Task: estimate the r²SCAN+rVV10//rev-vdW-DF2 result for CH2NH* → CH2N* + H* on Co(0001) (remark: not checked against measurements).
Answer: ΔE_rxn (species adsorbed separately) -0.39 eV